When an O atom (bonded to 2 Ga and 2 Zn; 3.38 Å from the defect) at an O vacancy (charge 0; the missing O was bonded to 1 Ga and 2 Zn; nearest metals Ga at 1.5 Å, Zn at 1.8 Å, Zn at 2.1 Å, Ga at 2.8 Å and Ga at 3.3 Å) in amorphous Ga-Zn-O with Ga:Zn = 1:1 is calculated with LAK on r2SCAN geometries (remark: such values missed their lab check; a learned potential made the glass), the quadrupole coupling C_Q of ¹⁷O is -3.99 MHz. We ran HSE06 on r2SCAN geometries on an O atom (bonded to 2 Ga and 1 Zn; 1.94 Å from the defect) at interstitial H (charge -1; as a hydroxyl; nearest metals Ga at 2.3 Å, Zn at 2.4 Å, Zn at 2.7 Å, In at 2.8 Å and Ga at 2.8 Å) in amorphous In-Ga-Zn oxide (In:Ga:Zn = 1:3:2) (remark: such values missed their lab check; a learned potential made the glass; metals trap two of the electrons, and in HSE06 such forms are almost never as stable as charge +1; includes a lasting rearrangement of the glass) and found that its quadrupole coupling C_Q of ¹⁷O is 4.38 MHz. When an O atom (bonded to 3 Ga; 2.82 Å from the defect) at interstitial H (charge -1; as a hydroxyl; nearest metals Ga at 2.5 Å, Ga at 2.5 Å, Ga at 2.7 Å, Ga at 3.2 Å and Ga at 3.2 Å) in amorphous-phase Ga2O3 is calculated with LAK on r2SCAN geometries (remark: such values missed their lab check; a learned potential made the glass; metals trap two of the electrons), the quadrupole coupling C_Q of ¹⁷O is 5.23 MHz. When an O atom (bonded to 3 Ga at 1.85 to 1.91 Å) in amorphous mixed oxide of indium, gallium and zinc in the atomic proportions 2:3:1 (no defects, quench #5) is calculated with HSE06 on r2SCAN geometries (remark: such values missed their lab check; a learned potential made the glass), the quadrupole coupling C_Q of ¹⁷O is 5.10 MHz. We ran HSE06 on r2SCAN geometries on an O atom (bonded to 4 In; 3.05 Å from the defect) at an O vacancy (charge 0; the missing O was bonded to 3 In; nearest metals In at 1.6 Å, In at 1.7 Å, In at 2.0 Å and In at 3.8 Å) in amorphous In-Zn-O with In:Zn = 5:1 (remark: such values missed their lab check; a learned potential made the glass) and found that its quadrupole coupling C_Q of ¹⁷O is -1.79 MHz. We ran LAK on r2SCAN geometries on an O atom (bonded to 1 In, 1 Ga and 2 Zn; 2.90 Å from the defect) at an O vacancy holding one H (charge -1; as H on metal; the missing O was bonded to 1 In and 2 Zn; nearest metals Zn at 1.8 Å, Zn at 2.0 Å, In at 2.1 Å, In at 3.3 Å and Ga at 3.4 Å) in amorphous mixed oxide of indium, gallium and zinc in the atomic proportions 3:1:2 (remark: such values missed their lab check; a learned potential made the glass; it may ionize in a larger cell; metals trap two of the electrons, and in HSE06 such forms are almost never as stable as charge +1) and found that its quadrupole coupling C_Q of ¹⁷O is -2.00 MHz. We ran r2SCAN on an O atom (bonded to 2 In and 1 Ga at 1.84 to 2.16 Å) in amorphous mixed oxide of indium, gallium and zinc in the atomic proportions 4:1:1 (no defects, quench #5) (remark: such values missed their lab check; a learned potential made the glass) and found that its quadrupole coupling C_Q of ¹⁷O is 3.79 MHz and its field-gradient asymmetry η is 0.52. When an O atom (bonded to 3 Zn; 3.19 Å from the defect) at interstitial H (charge -1; as H on metal; nearest metals Zn at 1.6 Å, Zn at 1.8 Å, Zn at 3.1 Å, Zn at 3.2 Å and Ga at 3.3 Å) in amorphous Ga-Zn-O with Ga:Zn = 1:5 is calculated with LAK on r2SCAN geometries (remark: such values missed their lab check; a learned potential made the glass; usually not the lowest form at this charge), the quadrupole coupling C_Q of ¹⁷O is 4.56 MHz. We ran HSE06 on r2SCAN geometries on an O atom (bonded to 2 In and 2 Zn; to 1 In and 3 Zn without the defect; 2.50 Å from the defect) at an O vacancy (charge +2; the missing O was bonded to 1 In and 2 Zn; nearest metals In at 2.2 Å, Zn at 2.7 Å, Zn at 2.8 Å, Zn at 2.8 Å and Zn at 3.0 Å) in amorphous mixed oxide of indium, gallium and zinc in the atomic proportions 5:1:6 (remark: such values missed their lab check; a learned potential made the glass; includes a lasting rearrangement of the glass) and found that its quadrupole coupling C_Q of ¹⁷O is -3.05 MHz. We ran LAK on r2SCAN geometries on an O atom (bonded to 4 In; 2.63 Å from the defect) at an O vacancy holding one H (charge -1; as H on metal; the missing O was bonded to 2 In and 2 Zn; nearest metals Zn at 1.9 Å, In at 2.1 Å, In at 2.3 Å, Zn at 2.7 Å and Zn at 3.2 Å) in amorphous In-Zn-O with In:Zn = 1:2 (remark: such values missed their lab check; a learned potential made the glass; it may ionize in a larger cell; metals trap two of the electrons, and in HSE06 such forms are almost never as stable as charge +1) and found that its quadrupole coupling C_Q of ¹⁷O is 2.22 MHz. When an O atom (bonded to 3 In; 3.00 Å from the defect) at interstitial H (charge +1; as a hydroxyl; nearest metals In at 2.4 Å, In at 2.4 Å, In at 2.5 Å, In at 2.7 Å and In at 3.5 Å) in amorphous-phase In2O3 is calculated with HSE06 on r2SCAN geometries (remark: such values missed their lab check; a learned potential made the glass; the structure isn't a minimum in HSE06), the quadrupole coupling C_Q of ¹⁷O is 4.23 MHz. We ran r2SCAN on an O atom (bonded to 2 Ga and 1 Zn; 2.02 Å from the defect) at interstitial H (charge -1; as a hydroxyl; nearest metals Ga at 2.4 Å, Ga at 2.5 Å, Ga at 2.5 Å, Ga at 2.7 Å and Ga at 2.9 Å) in amorphous Ga-Zn-O with Ga:Zn = 5:1 (remark: such values missed their lab check; a learned potential made the glass; metals trap two of the electrons; includes a lasting rearrangement of the glass) and found that its quadrupole coupling C_Q of ¹⁷O is 5.79 MHz and its field-gradient asymmetry η is 0.63.